crystal & symmetry & theory & formation energy from the elements [eV/atom] & measured \\
\hline
W$_2$Al & I4/mmm & DFT-r2SCAN & 0.01 & - \\
marcasite-type OsP$_2$ & - & DFT-HSE06 & -0.69 & formation enthalpy = -31.5 kcal/mol, or -0.455 eV/atom (298 K) \\
Ca$_2$RuIrO$_6$ & C2/m & DFT-r2SCAN & -1.98 & - \\
wolframite-type ScTaO$_4$ & P2/c & DFT-r2SCAN & -3.49 & - \\
A-site-ordered perovskite SrCu$_3$Sn$_4$O$_{12}$ & - & r2SCAN+U & -1.76 & - \\
Ca5Al2Si3O14 & C2/c & DFT-r2SCAN & -3.26 & - \\
Rb2KAlO3 & C2/m & DFT-r2SCAN & -2.13 & - \\
Al$_2$SiTe & P-3m1 & DFT-r2SCAN & -0.18 & - \\